Calculations on an O atom (bonded to 3 In and 1 Zn; 3.99 Å from the defect) at interstitial H (charge -1; as H on metal; nearest metals In at 1.9 Å, In at 2.0 Å, In at 2.6 Å, In at 3.2 Å and In at 3.5 Å) in In-Zn-O in the amorphous phase (In:Zn at. ratio 1:1) with r2SCAN (remark: not checked against measurements; a learned potential made the glass; usually not the lowest form at this charge; without the cell's charged background, about 0.2 eV higher per unit of positive charge; with the core hole its sign may differ) yield an initial-state contribution to the O 1s binding energy shift from the average over O atoms in the defect-free film of -0.18 eV and a change in the atom's initial-state O 1s binding energy on introducing the defect of -0.09 eV. With r2SCAN, we obtain for an O atom (bonded to 2 Ga and 1 Zn; 2.27 Å from the defect) at an O vacancy holding one H (charge +1; as H on metal; the missing O was bonded to 3 Ga; nearest metals Ga at 1.8 Å, Ga at 1.8 Å, Ga at 2.0 Å, Zn at 2.9 Å and Ga at 3.0 Å) in amorphous Ga-Zn oxide (Ga:Zn = 5:1) (remark: not checked against measurements; a learned potential made the glass; without the cell's charged background, about 0.2 eV higher per unit of positive charge; with the core hole its sign may differ) an initial-state contribution to the O 1s binding energy shift from the average over O atoms in the defect-free film of -0.19 eV and a change in the atom's initial-state O 1s binding energy on introducing the defect of 0.08 eV. Calculations on an O atom (bonded to 3 In and 1 Ga; 3.50 Å from the defect) at interstitial H (charge -1; as a hydroxyl; nearest metals In at 2.4 Å, Ga at 2.4 Å, In at 2.6 Å, In at 2.6 Å and In at 3.1 Å) in amorphous In-Ga oxide (In:Ga = 2:1) with r2SCAN (remark: not checked against measurements; a learned potential made the glass; metals trap two of the electrons, and in HSE06 such forms are almost never as stable as charge +1; includes a lasting rearrangement of the glass; without the cell's charged background, about 0.2 eV higher per unit of positive charge; with the core hole its sign may differ) yield an initial-state contribution to the O 1s binding energy shift from the average over O atoms in the defect-free film of 0.90 eV and a change in the atom's initial-state O 1s binding energy on introducing the defect of 0.35 eV. With r2SCAN, we obtain for an O atom (bonded to 1 In, 1 Ga and 2 Zn; 2.44 Å from the defect) at an O vacancy (charge +2; the missing O was bonded to 1 In and 2 Ga; nearest metals In at 2.3 Å, Ga at 2.3 Å, Ga at 2.4 Å, In at 2.9 Å and In at 3.4 Å) in a-In–Ga–Zn–O with cation ratio In:Ga:Zn = 3:2:1 (remark: not checked against measurements; a learned potential made the glass; includes a lasting rearrangement of the glass; without the cell's charged background, about 0.2 eV higher per unit of positive charge; with the core hole its sign may differ) an initial-state contribution to the O 1s binding energy shift from the average over O atoms in the defect-free film of 0.44 eV and a change in the atom's initial-state O 1s binding energy on introducing the defect of 0.23 eV. With r2SCAN, we obtain for an O atom (bonded to 1 Ga and 3 Zn; 2.95 Å from the defect) at an O vacancy holding one H (charge +1; as H on metal; the missing O was bonded to 2 Ga and 1 Zn; nearest metals Zn at 1.9 Å, Ga at 2.0 Å, Ga at 3.1 Å, Zn at 3.3 Å and Zn at 3.5 Å) in Ga-Zn-O in the amorphous phase (Ga:Zn at. ratio 1:1) (remark: not checked against measurements; a learned potential made the glass; without the cell's charged background, about 0.2 eV higher per unit of positive charge; with the core hole its sign may differ) an initial-state contribution to the O 1s binding energy shift from the average over O atoms in the defect-free film of 0.67 eV and a change in the atom's initial-state O 1s binding energy on introducing the defect of 0.02 eV. Calculations on an O atom (bonded to 2 In and 1 Zn; to 3 In and 1 Zn without the defect; 3.02 Å from the defect) at interstitial H (charge +1; as a hydroxyl; nearest metals Zn at 2.2 Å, In at 2.5 Å, Zn at 2.5 Å, In at 2.5 Å and In at 2.6 Å) in a-In–Ga–Zn–O with cation ratio In:Ga:Zn = 5:1:6 with r2SCAN (remark: not checked against measurements; a learned potential made the glass; without the cell's charged background, about 0.2 eV higher per unit of positive charge; with the core hole its sign may differ) yield an initial-state contribution to the O 1s binding energy shift from the average over O atoms in the defect-free film of 0.04 eV and a change in the atom's initial-state O 1s binding energy on introducing the defect of -0.21 eV. Calculations on an O atom (bonded to 1 In, 1 Ga and 1 Zn; 3.56 Å from the defect) at two interstitial H from a split H2 (charge 0; as one H on metal and a hydroxyl; the metals nearest to either H are Zn at 1.6 Å, Zn at 2.5 Å, In at 2.6 Å, In at 2.6 Å and In at 2.8 Å) in a-In–Ga–Zn–O with cation ratio In:Ga:Zn = 1:1:2 with r2SCAN (remark: not checked against measurements; a learned potential made the glass; with the core hole its sign may differ) yield an initial-state contribution to the O 1s binding energy shift from the average over O atoms in the defect-free film of -0.63 eV and a change in the atom's initial-state O 1s binding energy on introducing the defect of 0.09 eV. With r2SCAN, we obtain for an O atom (bonded to 2 In, 1 Ga and 1 Zn; 2.99 Å from the defect) at an O vacancy with one H 2.5 Å away (charge -1; as H on metal; the missing O was bonded to 3 In and 1 Ga; the metals nearest to the vacant site are Ga at 1.6 Å, In at 2.1 Å, In at 2.2 Å, In at 2.4 Å and In at 3.6 Å) in a-In–Ga–Zn–O with cation ratio In:Ga:Zn = 10:1:1 (remark: not checked against measurements; a learned potential made the glass; the structure isn't a minimum in HSE06; metals trap two of the electrons, and in HSE06 such forms are almost never as stable as charge +1; without the cell's charged background, about 0.2 eV higher per unit of positive charge; with the core hole its sign may differ) an initial-state contribution to the O 1s binding energy shift from the average over O atoms in the defect-free film of 0.64 eV and a change in the atom's initial-state O 1s binding energy on introducing the defect of -0.35 eV. With r2SCAN, we obtain for an O atom (bonded to 1 In and 3 Zn; 2.86 Å from the defect) at an O vacancy with one H 3.2 Å away (charge -1; as H on metal; the missing O was bonded to 4 Zn; the metals nearest to the vacant site are Zn at 1.5 Å, Zn at 1.6 Å, Zn at 2.0 Å, Zn at 2.7 Å and Zn at 3.2 Å) in In-Zn-O in the amorphous phase (In:Zn at. ratio 1:3) (remark: not checked against measurements; a learned potential made the glass; it may ionize in a larger cell; metals trap two of the electrons, and in HSE06 such forms are almost never as stable as charge +1; without the cell's charged background, about 0.2 eV higher per unit of positive charge; with the core hole its sign may differ) an initial-state contribution to the O 1s binding energy shift from the average over O atoms in the defect-free film of -0.21 eV and a change in the atom's initial-state O 1s binding energy on introducing the defect of -0.21 eV. Calculations on an O atom (bonded to 2 In and 1 Zn; to 1 In, 2 Ga and 1 Zn without the defect; 2.55 Å from the defect) at an O vacancy (charge +2; the missing O was bonded to 2 Ga and 1 Zn; nearest metals Zn at 2.2 Å, In at 2.5 Å, Ga at 2.7 Å, Ga at 3.0 Å and Zn at 3.2 Å) in a-In–Ga–Zn–O with cation ratio In:Ga:Zn = 2:3:1 with r2SCAN (remark: not checked against measurements; a learned potential made the glass; without the cell's charged background, about 0.2 eV higher per unit of positive charge; with the core hole its sign may differ) yield an initial-state contribution to the O 1s binding energy shift from the average over O atoms in the defect-free film of -0.58 eV and a change in the atom's initial-state O 1s binding energy on introducing the defect of -0.34 eV. With r2SCAN, we obtain for an O atom (bonded to 1 In and 2 Ga; 3.08 Å from the defect) at an O vacancy (charge +2; the missing O was bonded to 4 Ga; nearest metals Ga at 2.1 Å, Ga at 2.3 Å, Ga at 2.4 Å, Ga at 2.7 Å and Ga at 3.1 Å) in amorphous In-Ga oxide (In:Ga = 1:5) (remark: not checked against measurements; a learned potential made the glass; includes a lasting rearrangement of the glass; without the cell's charged background, about 0.2 eV higher per unit of positive charge; with the core hole its sign may differ) an initial-state contribution to the O 1s binding energy shift from the average over O atoms in the defect-free film of -0.39 eV and a change in the atom's initial-state O 1s binding energy on introducing the defect of -0.04 eV. With r2SCAN, we obtain for an O atom (bonded to 2 In and 1 Ga; to 2 In and 2 Ga without the defect; 2.91 Å from the defect) at an O vacancy holding two H (charge +2; as one H on metal and a hydroxyl; the missing O was bonded to 2 In and 2 Ga; nearest metals Ga at 2.0 Å, In at 2.3 Å, Ga at 2.3 Å, In at 3.0 Å and In at 3.3 Å) in In-Ga-O in the amorphous phase (In:Ga at. ratio 1:1) (remark: not checked against measurements; a learned potential made the glass; without the cell's charged background, about 0.2 eV higher per unit of positive charge; with the core hole its sign may differ) an initial-state contribution to the O 1s binding energy shift from the average over O atoms in the defect-free film of -0.12 eV and a change in the atom's initial-state O 1s binding energy on introducing the defect of -0.21 eV. Calculations on an O atom (bonded to 2 In and 1 Ga; 3.08 Å from the defect) at an O vacancy with one H 2.9 Å away (charge -1; as H on metal; the missing O was bonded to 2 In, 1 Ga and 1 Zn; the metals nearest to the vacant site are Ga at 1.4 Å, In at 2.0 Å, In at 2.2 Å, Zn at 2.4 Å and Ga at 3.2 Å) in amorphous In-Ga-Zn oxide (In:Ga:Zn = 3:1:1) with r2SCAN (remark: not checked against measurements; a learned potential made the glass; the structure isn't a minimum in HSE06; it may ionize in a larger cell; metals trap two of the electrons, and in HSE06 such forms are almost never as stable as charge +1; without the cell's charged background, about 0.2 eV higher per unit of positive charge; with the core hole its sign may differ) yield an initial-state contribution to the O 1s binding energy shift from the average over O atoms in the defect-free film of -0.07 eV and a change in the atom's initial-state O 1s binding energy on introducing the defect of 0.00 eV. Calculations on an O atom (bonded to 1 In and 3 Zn; 2.91 Å from the defect) at an O vacancy (charge +2; the missing O was bonded to 3 In and 1 Zn; nearest metals In at 2.2 Å, Zn at 2.4 Å, In at 2.4 Å, In at 2.5 Å and Zn at 2.8 Å) in a-In–Ga–Zn–O with cation ratio In:Ga:Zn = 2:1:3 with r2SCAN (remark: not checked against measurements; a learned potential made the glass; without the cell's charged background, about 0.2 eV higher per unit of positive charge; with the core hole its sign may differ) yield an initial-state contribution to the O 1s binding energy shift from the average over O atoms in the defect-free film of -0.18 eV and a change in the atom's initial-state O 1s binding energy on introducing the defect of 0.34 eV. Calculations on an O atom (bonded to 2 In and 1 Ga; 2.48 Å from the defect) at interstitial H (charge -1; as H on metal; nearest metals Ga at 1.6 Å, In at 1.9 Å, Ga at 2.9 Å, Ga at 3.3 Å and In at 3.6 Å) in amorphous In-Ga oxide (In:Ga = 1:2) with r2SCAN (remark: not checked against measurements; a learned potential made the glass; usually not the lowest form at this charge; without the cell's charged background, about 0.2 eV higher per unit of positive charge; with the core hole its sign may differ) yield an initial-state contribution to the O 1s binding energy shift from the average over O atoms in the defect-free film of 0.14 eV and a change in the atom's initial-state O 1s binding energy on introducing the defect of -0.10 eV. With r2SCAN, we obtain for an O atom (bonded to 2 In and 2 Zn; 3.35 Å from the defect) at interstitial H (charge +1; as a hydroxyl; nearest metals In at 2.6 Å, In at 2.7 Å, In at 2.7 Å, Zn at 2.8 Å and In at 2.9 Å) in In-Zn-O in the amorphous phase (In:Zn at. ratio 2:1) (remark: not checked against measurements; a learned potential made the glass; includes a lasting rearrangement of the glass; without the cell's charged background, about 0.2 eV higher per unit of positive charge; with the core hole its sign may differ) an initial-state contribution to the O 1s binding energy shift from the average over O atoms in the defect-free film of -0.04 eV and a change in the atom's initial-state O 1s binding energy on introducing the defect of -0.07 eV.